Calculated properties

Task: estimate the HSE06@PBE result for W2TeO9 (Cmmm) (at 2.5 GPa).
Answer: calculated band gap 2.27 eV

Task: estimate the MACE-MPA-0 (machine-learned potential) result for TiNbSr₂O₆ (P4/mmm, No. 123).
Answer: elastic constant C44 76.36 GPa